DFT results

## the aqueous cleavage of the Si-Br bond of SiH3-Br by F⁻, 3 further explicit waters, etchant at 1 mol/L, associative path
ωB97M-V/SMD//B3LYP-D4 results
remark: this method missed its lab check
ΔE_elec of the reactant complex vs. separated reactants: -15.3 kJ/mol
electronic energy ΔE of the addition intermediate referenced to the free reactants: -95.8 kJ/mol
electronic energy of the post-reaction complex with respect to the separated reactants: -115.7 kJ/mol

## the aqueous cleavage of the Ge-N bond of Ge(OH)3-NHGe(OH)3 (a cluster model of the oxidised surface of a nitride of Ge) by HF2⁻, 3 further explicit waters, etchant at 1 mol/L, associative path
ωB97M-V/SMD//B3LYP-D4 results
remark: this method missed its lab check
ΔE_elec of the reactant complex vs. separated reactants: -69.2 kJ/mol
Eel(TS1, Ge-F formation) − Eel(separated reactants): -55.1 kJ/mol
electronic energy change from the separated reactants to the first intermediate (adduct): -82.4 kJ/mol
second-step (H transfer) transition-state electronic energy relative to the reactants at infinite separation: -57.6 kJ/mol
Eel(INT2, adduct) − Eel(separated reactants): -111.7 kJ/mol
relative electronic energy of TS3 (Ge-N scission, separated reactants set to zero): -80.4 kJ/mol

## water attack that cleaves the Ge–N bond of the oxidized germanium nitride surface model Ge(OH)₃-NHGe(OH)₃ in an aqueous medium, microsolvated by 3 additional waters, in pure water, associative channel
ωB97M-V/SMD//B3LYP-D4 results
remark: this method missed its lab check
ΔE_elec of the reactant complex vs. separated reactants: -51.2 kJ/mol
Eel(TS1, Ge-O formation) − Eel(separated reactants): -2.2 kJ/mol
electronic energy change from the separated reactants to the first intermediate (adduct): -23.2 kJ/mol
electronic energy of the second transition state (2 hydrogen transfers) with respect to the isolated reactants: -1.7 kJ/mol
Eel(INT2, adduct) − Eel(separated reactants): -70.9 kJ/mol
relative electronic energy of TS3 (Ge-N scission, separated reactants set to zero): -48.1 kJ/mol

## aqueous cleavage of the Si-O bond of SiF2-O in the ring SiF2O(SiH2O) (a cluster model of strained SiO2) by acid hydrolysis with H3O⁺, associative pathway, 3 additional explicit waters, etchant concentration 1 mol/L
ωB97M-V/SMD//B3LYP-D4 results
remark: this method missed its lab check; probably too high, as the hydronium must stay beside the bond
ΔE_elec of the reactant complex vs. separated reactants: -21.5 kJ/mol
electronic energy ΔE of the addition intermediate referenced to the free reactants: -60.2 kJ/mol
electronic energy of the second transition state (Si–O bond breaking with 2 hydrogen transfers) with respect to the isolated reactants: -59.6 kJ/mol
electronic energy of the post-reaction complex with respect to the separated reactants: -140.9 kJ/mol

## aqueous cleavage of the Sn-O bond of Sn(OH)3-OIn(OH)2(H2O) (a cluster model of an oxide of In, Ga, Zn or Sn, such as IGZO or ITO) by HF with H3O⁺, route starting with metal binding of the new group, in 1 M pre-associated etchant with 3 extra explicit solvent waters
ωB97M-V/SMD//B3LYP-D4 results
remark: this method missed its lab check; includes the metal's uptake of water; the metal may hold too few waters; forms with a further bridge, which can be much lower, were left out
ΔE_elec of the reactant complex vs. separated reactants: -238.8 kJ/mol
Eel(TS1, Sn-F formation) − Eel(separated reactants): -216.4 kJ/mol
electronic energy of the uncleaved intermediate with a new non-water group attached to the metal, relative to the sum of the isolated reactant energies: -270.0 kJ/mol
electronic energy of the second transition state (Sn–O bond breaking) with respect to the isolated reactants: -213.3 kJ/mol
electronic energy of the post-reaction complex with respect to the separated reactants: -232.9 kJ/mol

## oxidation of the Ge–Si bond in the SiGe cluster model GeH(GeH₃)₂-SiH₃ by H₂O₂ in aqueous solution, extra explicit H2O: 3, etchant: 1 mol/L, reaction type: multistep oxidation
ωB97M-V/SMD//B3LYP-D4 results
remark: this method missed its lab check
ΔE_elec of the reactant complex vs. separated reactants: -26.3 kJ/mol
electronic energy of TS1 (Si–O bond formation and 2 H transfers) relative to the separated reactants: 49.3 kJ/mol
electronic energy of the intermediate relative to the separated reactants (with the bond whole): 48.4 kJ/mol
electronic energy of the second transition state relative to the separated reactants (Ge-O forms, Ge-Si breaks, O-O breaks and 2 H transfers): 75.9 kJ/mol
electronic energy of the post-reaction complex with respect to the separated reactants: -455.5 kJ/mol

## Si–O bond cleavage in the silicon oxynitride cluster model Si(NH₂)(OH)₂-OSiH₃ by HF₂⁻ in aqueous solution, associative pathway, 3 additional explicit waters, etchant concentration 1 mol/L
ωB97M-V/SMD//B3LYP-D4 results
remark: this method missed its lab check
ΔE_elec of the reactant complex vs. separated reactants: -61.6 kJ/mol
Eel(TS1, Si-F formation) − Eel(separated reactants): -43.8 kJ/mol
electronic energy change from the separated reactants to the first intermediate (adduct): -111.2 kJ/mol
E_elec of the Si–F bond-forming transition state TS2 relative to the sum of the isolated reactant energies: -61.0 kJ/mol
Eel(INT2, adduct) − Eel(separated reactants): -108.0 kJ/mol
relative electronic energy of TS3 (Si-O scission, separated reactants set to zero): -51.3 kJ/mol

## NH₃-assisted hydrolysis of the In–O bond in the In₂O₃ cluster model In(OH)₂(H₂O)-OIn(OH)₂(H₂O) in aqueous solution, with 3 extra water molecules treated explicitly, 1 mol L⁻¹ etchant, via hydrolysis
ωB97M-V/SMD//B3LYP-D4 results
remark: this method missed its lab check; includes the metal's uptake of water; the metal may hold too few waters; forms with a further bridge, which can be much lower, were left out
ΔE_elec of the reactant complex vs. separated reactants: -124.5 kJ/mol
transition-state electronic energy for In–O bond cleavage relative to separated reactants: -84.3 kJ/mol
electronic energy of the post-reaction complex with respect to the separated reactants: -95.8 kJ/mol

## the aqueous cleavage of the Si-H bond of Si(SiH3)3-H (a cluster model of silicon) by HF with HCl, 3 further explicit waters, etchant at 1 mol/L, its parts already together, direct path with no adduct
ωB97M-V/SMD//B3LYP-D4 results
remark: this method missed its lab check
ΔE_elec of the reactant complex vs. separated reactants: -23.0 kJ/mol
electronic energy of the transition state relative to the separated reactants (Si-F forms, Si-H breaks and 2 H transfers): 55.3 kJ/mol
electronic energy of the post-reaction complex with respect to the separated reactants: -84.3 kJ/mol

## the aqueous cleavage of the Si-Ge bond of Si(GeH3)2(OH)-GeH3 (a cluster model of SiGe) by OH⁻, 3 further explicit waters, etchant at 1 mol/L, associative path
ωB97M-V/SMD//B3LYP-D4 results
remark: this method missed its lab check
ΔE_elec of the reactant complex vs. separated reactants: -84.2 kJ/mol
Eel(TS1, Si-O formation) − Eel(separated reactants): -34.0 kJ/mol
electronic energy change from the separated reactants to the first intermediate (adduct): -67.2 kJ/mol
electronic energy of the second transition state (Si–Ge bond breaking) with respect to the isolated reactants: -60.4 kJ/mol
INT2 electronic energy relative to infinitely separated reactants (bond broken, new substituent on the central atom): -88.4 kJ/mol
ΔEel of the H-transfer transition state TS3 vs. separated reactants: -61.3 kJ/mol

## Si-N bond-breaking reaction in wet etching of silicon nitride by aqueous HF plus H₃O⁺ (cluster model Si(NHSiH₃)(NH₂)₂-NH₂), 3 additional explicit water molecules, 1 M preassociated etchant, associative pathway
ωB97M-V/SMD//B3LYP-D4 results
remark: this method missed its lab check
ΔE_elec of the reactant complex vs. separated reactants: -102.6 kJ/mol
Eel(TS1, Si-O formation) − Eel(separated reactants): -98.6 kJ/mol
electronic energy change from the separated reactants to the first intermediate (adduct): -138.3 kJ/mol
electronic energy of the second transition state (2 hydrogen transfers) with respect to the isolated reactants: -133.2 kJ/mol
Eel(INT2, adduct) − Eel(separated reactants): -161.9 kJ/mol
electronic energy of the third transition state (2 hydrogen transfers) with respect to the isolated reactants: -143.4 kJ/mol

## attack by water, facilitated by aqueous H₂PO₄⁻, that cleaves the Si–N linkage of a Si(NH₂)₂F-NHSiH₃ cluster representing silicon nitride, associative pathway, 3 additional explicit waters, etchant concentration 1 mol/L
ωB97M-V/SMD//B3LYP-D4 results
remark: this method missed its lab check
ΔE_elec of the reactant complex vs. separated reactants: -44.0 kJ/mol
Eel(TS1, Si-O formation) − Eel(separated reactants): -28.7 kJ/mol
electronic energy change from the separated reactants to the first intermediate (adduct): -47.4 kJ/mol
second-step (H transfer) transition-state electronic energy relative to the reactants at infinite separation: -42.2 kJ/mol
Eel(INT2, adduct) − Eel(separated reactants): -61.2 kJ/mol
ΔEel of the H-transfer transition state TS3 vs. separated reactants: -59.9 kJ/mol

## H₃PO₄-induced Si–C bond scission in Si(OSiH₃)₃–CH₃ (low-k OSG cluster model) in water, 3 additional explicit water molecules, 1 M etchant, direct pathway without adduct formation
ωB97M-V/SMD//B3LYP-D4 results
remark: this method missed its lab check
ΔE_elec of the reactant complex vs. separated reactants: -38.3 kJ/mol
electronic energy of the transition state relative to the separated reactants (Si-O forms, Si-C breaks and 2 H transfers): 125.5 kJ/mol
electronic energy of the post-reaction complex with respect to the separated reactants: -127.6 kJ/mol

## the aqueous cleavage of the Si-O bond of Si(OH)-O at a corner of the cage Si4O6, whose other corners bear H (a cluster model of SiO2) by OH⁻, 3 further explicit waters, etchant at 1 mol/L, associative path
ωB97M-V/SMD//B3LYP-D4 results
remark: this method missed its lab check
ΔE_elec of the reactant complex vs. separated reactants: -109.1 kJ/mol
electronic energy of TS1 (Si–O bond formation and 2 H transfers) relative to the separated reactants: -42.4 kJ/mol
electronic energy ΔE of the addition intermediate referenced to the free reactants: -109.5 kJ/mol
electronic energy of the second transition state (Si–O bond breaking) with respect to the isolated reactants: -100.1 kJ/mol
electronic energy of the post-reaction complex with respect to the separated reactants: -161.9 kJ/mol

## wet-etch step in which aqueous H₃PO₄ breaks the Ge-O bond of GeH₂(GeH₃)-OH (a cluster representing germanium), associative pathway, 3 additional explicit waters, etchant concentration 1 mol/L
ωB97M-V/SMD//B3LYP-D4 results
remark: this method missed its lab check
ΔE_elec of the reactant complex vs. separated reactants: -44.0 kJ/mol
electronic energy ΔE of transition state 1 (hydrogen transfer and Ge–O bond formation) referenced to the free reactants: -8.2 kJ/mol
electronic energy ΔE of the addition intermediate referenced to the free reactants: -54.8 kJ/mol
electronic energy of the post-reaction complex with respect to the separated reactants: -65.2 kJ/mol

## aqueous cleavage of the Si-Si bond of Si(OSiH3)(SiH3)(OH)-SiH3 (a cluster model of silicon with oxygen) by water, microsolvated by 3 additional waters, in pure water, associative channel
ωB97M-V/SMD//B3LYP-D4 results
remark: this method missed its lab check
ΔE_elec of the reactant complex vs. separated reactants: -35.8 kJ/mol
electronic energy of TS1 (Si–O bond formation and 2 H transfers) relative to the separated reactants: 33.5 kJ/mol
electronic energy change from the separated reactants to the first intermediate (adduct): 25.8 kJ/mol
relative electronic energy of TS2 (Si–Si scission, separated reactants = 0): 39.2 kJ/mol
INT2 electronic energy relative to infinitely separated reactants (bond broken, new substituent on the central atom): 27.2 kJ/mol
ΔEel of the H-transfer transition state TS3 vs. separated reactants: 36.0 kJ/mol

## the aqueous cleavage of the Si-O bond of Si(CH3)2F-OSiH3 (a cluster model of a low-k organosilicate) by H3PO4, 3 further explicit waters, etchant at 1 mol/L, associative path
ωB97M-V/SMD//B3LYP-D4 results
remark: this method missed its lab check
ΔE_elec of the reactant complex vs. separated reactants: -32.1 kJ/mol
Eel(TS1, Si-O formation) − Eel(separated reactants): 6.0 kJ/mol
electronic energy ΔE of the addition intermediate referenced to the free reactants: 2.9 kJ/mol
electronic energy of the second transition state (Si–O bond breaking with 3 hydrogen transfers) with respect to the isolated reactants: 26.3 kJ/mol
electronic energy of the post-reaction complex with respect to the separated reactants: -35.6 kJ/mol

## aqueous cleavage of the Si-Si bond of SiH(OH)-SiH2 in the ring SiH(OH)(SiH2)4 (a cluster model of amorphous silicon) by HF2⁻, associative pathway, 3 additional explicit waters, etchant concentration 1 mol/L
ωB97M-V/SMD//B3LYP-D4 results
remark: this method missed its lab check
ΔE_elec of the reactant complex vs. separated reactants: -43.0 kJ/mol
Eel(TS1, Si-F formation) − Eel(separated reactants): -17.4 kJ/mol
electronic energy change from the separated reactants to the first intermediate (adduct): -36.1 kJ/mol
relative electronic energy of TS2 (Si–Si scission, separated reactants = 0): -14.7 kJ/mol
INT2 electronic energy relative to infinitely separated reactants (bond broken, new substituent on the central atom): -27.0 kJ/mol
electronic energy of the third transition state (2 hydrogen transfers) with respect to the isolated reactants: -9.5 kJ/mol

## SiGe oxide etching by aqueous HF plus H₃O⁺ (cluster Ge(OH)₂F-OSiH₃, Ge-O bond broken), 3 additional explicit water molecules, 1 M preassociated etchant, associative pathway
ωB97M-V/SMD//B3LYP-D4 results
remark: this method missed its lab check
ΔE_elec of the reactant complex vs. separated reactants: -40.6 kJ/mol
electronic energy ΔE of transition state 1 (hydrogen transfer and Ge–F bond formation) referenced to the free reactants: -38.4 kJ/mol
electronic energy change from the separated reactants to the first intermediate (adduct): -75.8 kJ/mol
second-step (H transfer) transition-state electronic energy relative to the reactants at infinite separation: -65.7 kJ/mol
Eel(INT2, adduct) − Eel(separated reactants): -82.8 kJ/mol
electronic energy of the third transition state relative to the separated reactants (Ge-O forms and H transfer): -50.6 kJ/mol

## the aqueous cleavage of the Si-C bond of SiF3-CH3 (a cluster model of a low-k organosilicate) by water, 4 further explicit waters, in pure water, associative path
ωB97M-V/SMD//B3LYP-D4 results
remark: this method missed its lab check
ΔE_elec of the reactant complex vs. separated reactants: -18.6 kJ/mol
Eel(TS1, Si-O formation) − Eel(separated reactants): -16.0 kJ/mol
electronic energy change from the separated reactants to the first intermediate (adduct): -26.9 kJ/mol
second-step (H transfer) transition-state electronic energy relative to the reactants at infinite separation: -15.6 kJ/mol
Eel(INT2, adduct) − Eel(separated reactants): -26.2 kJ/mol
electronic energy change from the separated reactants to the third transition state, in which the Si–C bond is cleaved and H is transferred: 96.0 kJ/mol

## the aqueous oxidation of the Si-Si bond of SiH(SiH3)2-SiH3 (a cluster model of silicon) by H2O2 with H3O⁺, 3 further explicit waters, etchant at 1 mol/L, its parts already together, one-step oxidation
ωB97M-V/SMD//B3LYP-D4 results
remark: this method missed its lab check
ΔE_elec of the reactant complex vs. separated reactants: -23.3 kJ/mol
electronic energy of the transition state relative to the separated reactants (2 Si-O bonds form, Si-Si breaks, O-O breaks and 2 H transfers): 92.1 kJ/mol
electronic energy of the post-reaction complex with respect to the separated reactants: -517.6 kJ/mol

## H₂SO₄-mediated Si–O bond scission in the SiO₂ model cluster Si(OSiH₃)₃-OH in water, 3 additional explicit water molecules, 1 M preassociated etchant, associative pathway
ωB97M-V/SMD//B3LYP-D4 results
remark: this method missed its lab check
ΔE_elec of the reactant complex vs. separated reactants: -50.0 kJ/mol
electronic energy ΔE of transition state 1 (hydrogen transfer and Si–O bond formation) referenced to the free reactants: -0.3 kJ/mol
electronic energy ΔE of the addition intermediate referenced to the free reactants: -9.7 kJ/mol
ΔE(TS2, Si–O cleavage + H transfer) vs. separated reactants: -7.2 kJ/mol
electronic energy of the post-reaction complex with respect to the separated reactants: -47.9 kJ/mol

## the aqueous cleavage of the Si-O bond of Si(CH3)3-OH (a cluster model of a low-k organosilicate) by H3PO4, 3 further explicit waters, etchant at 1 mol/L, direct path with no adduct
ωB97M-V/SMD//B3LYP-D4 results
remark: this method missed its lab check
ΔE_elec of the reactant complex vs. separated reactants: -40.1 kJ/mol
electronic energy of the post-reaction complex with respect to the separated reactants: -59.3 kJ/mol

## the aqueous cleavage of the Si-As bond of SiH2(OH)-AsH2 (a cluster model of arsenic-doped silicon) by water, 3 further explicit waters, in pure water, direct path with no adduct
ωB97M-V/SMD//B3LYP-D4 results
remark: this method missed its lab check
ΔE_elec of the reactant complex vs. separated reactants: -27.1 kJ/mol
electronic energy of the first transition state relative to the separated reactants (Si-O forms, Si-As breaks and H transfer): 38.2 kJ/mol
electronic energy of the intermediate (bond cleaved, new group on the center) relative to the separated reactants: 11.5 kJ/mol
second-step (H transfer) transition-state electronic energy relative to the reactants at infinite separation: 13.1 kJ/mol
electronic energy of the post-reaction complex with respect to the separated reactants: -93.8 kJ/mol